Computed values

crystal  symmetry  case  method  DOS near E_F (about ±0.4 eV) [states/eV per atom]  pairwise interaction energy ΔE_int (positive = repulsive) [eV]
Zr4Ni7PdSb4  Cmc21, #36  widely separated impurity pair  r²SCAN  0.576  -0.046